First-principles data

1. Sr4CaZn (space group P4/mmm), (110) surface, 11.1 Å film: PET-MAD-S 1.6 (machine-learned potential) surface energy 0.44 J/m2
2. HgZn3STe3 (space group P3m1), (11-20) surface, 10.6 Å film: r2SCAN+D3(BJ)+SOC (remark: doubtful: it includes the strain energy of another functional's geometry) surface energy 0.23 J/m2
3. hexagonal IrPd<sub>5</sub> (space group P-6m2), (11-20)-oriented surface, 5.5 Å slab: r2SCAN+SOC (remark: doubtful: it includes the strain energy of another functional's geometry) surface energy 1.91 J/m2
4. orthorhombic InGa<sub>2</sub>N<sub>2</sub>As (space group Imm2), (100)-oriented surface, 6.9 Å slab: MS-B86bl (remark: doubtful: it includes the strain energy of another functional's geometry) surface energy 0.48 J/m2
5. orthorhombic Cs<sub>3</sub>VO<sub>2</sub>S<sub>2</sub> (space group Imm2), (100)-oriented surface, 16.3 Å slab: PBEsol+U (remark: doubtful: it includes the strain energy of another functional's geometry) surface energy 0.09 J/m2
6. rhombohedral Rh<sub>4</sub>Co (space group R-3m), (10-11)-oriented surface, 6.9 Å slab: MACE-MPA-0 (machine-learned potential) surface energy 2.15 J/m2
7. MgAgCl3 (space group R-3), (11-20) surface, 13.0 Å film: r2SCAN+D3(BJ) surface energy 0.39 J/m2
8. SrTlO2Br (space group P21/m), (010) surface, 8.7 Å film: HSE06 surface energy 0.35 J/m2
9. tetragonal CaScTiPt<sub>2</sub> (space group I-4m2), (100)-oriented surface, 10.9 Å slab: HSE06 (remark: doubtful: it includes the strain energy of another functional's geometry) surface energy 1.36 J/m2
10. tetragonal Ti<sub>5</sub>Ru (space group P4/mmm), (110)-oriented surface, 4.3 Å slab: r²SCAN surface energy 1.87 J/m2
11. tetragonal TaAu<sub>2</sub>Cu (space group P4/mmm), (110)-oriented surface, 4.1 Å slab: PBEsol surface energy 1.79 J/m2
12. Cs2LuAgF6 (space group Fm-3m), (110) surface, 9.7 Å film: PBEsol surface energy 0.28 J/m2
13. Ta5Mo (space group P4/mmm), (110) surface, 6.9 Å film: HISS (remark: doubtful: it includes the strain energy of another functional's geometry) surface energy 2.93 J/m2
14. rhombohedral ScFe<sub>6</sub>Ge<sub>4</sub> (space group R-3m), (0001)-oriented surface, 19.6 Å slab: r²SCAN (remark: not the ground state) surface energy 1.56 J/m2
15. tetragonal RbMgAgTe<sub>2</sub> (space group I-4m2), (100)-oriented surface, 13.4 Å slab: r2SCAN+SOC (remark: doubtful: it includes the strain energy of another functional's geometry) surface energy 0.33 J/m2
16. rhombohedral Al (aluminum) (space group R-3m), (10-11)-oriented surface, 12.2 Å slab: SCAN+rVV10 (remark: doubtful: it includes the strain energy of another functional's geometry) surface energy 1.05 J/m2; vs observed: Al (Fm-3m): mean surface energy = 1.14 J/m² (at 23-32% of melting temperature, possibly oxidized surface, void annealing)